Simulation summary

| Compound | Symmetry | Case | Theory | Electron effective mass m* [m_0] |
|---|---|---|---|---|
| K2CaSiO4 | I-42m, no. 121 | - | r²SCAN+rVV10 | 0.50 |
| YInAlN3 | P21, no. 4 | under +2.4% shear between [100] and [010] | PBEsol | 0.37 |